ordered Ba0.75Sr0.25O (space group Pm-3m); HSE06 (remark: doubtful: it includes the strain energy of another functional's geometry); mixing enthalpy with respect to Fm-3m BaO and Fm-3m SrO 31.90 meV per atom